Calculated properties

* CoF₆Y (No. 148): PBEsol+SOC net magnetic moment 0.50 μB/atom